* gas-phase elimination of the NH<sub>2</sub>⁻ anion from SnCl(NH<sub>2</sub>)⁻ to leave SnCl: ωB97M-V//ωB97X-D3(BJ) (remark: not checked against measurements) dissociation energy at 0 K 3.42 eV
* low-density a-InGaZnO<sub>4</sub> model with ρ = 5.53 g·cm⁻³, Ga atom (bonded to 4 O; 3.48 Å from the defect) at interstitial H (charge -1; as a hydroxyl; nearest metals Zn at 2.3 Å, In at 2.5 Å, In at 2.6 Å, In at 3.0 Å and Ga at 3.5 Å): r2SCAN (remark: such values missed their lab check; a learned potential made the glass; metals trap two of the electrons, and in HSE06 such forms are almost never as stable as charge +1; includes a lasting rearrangement of the glass) NQCC C_Q for Ga-71 -23.1 MHz, EFG asymmetry parameter η 0.65